ordered Hf0.5Ti0.5SeTe (P2/m, #10), +2% uniaxial strain along [010], other dimensions held by rVV10 -> average DOS within approximately ±0.2 eV of the Fermi level 0.307 states/eV per atom, ΔE vs. the undeformed cell 2.220 meV per atom, uniaxial stress (tension positive) 1.372 GPa
ZrWGe2Si2 (P4mm) by MS-PBEl -> average DOS within approximately ±0.2 eV of the Fermi level 0.289 states/eV per atom
HfZr3P4 (Pm-3m) by PBEsol -> average DOS within approximately ±0.2 eV of the Fermi level 0.406 states/eV per atom
MoNbV2 (P4/mmm, #123) by PBEsol -> average DOS within approximately ±0.2 eV of the Fermi level 1.276 states/eV per atom, Fermi velocity averaged over the Fermi surface 4.121 10⁵ m/s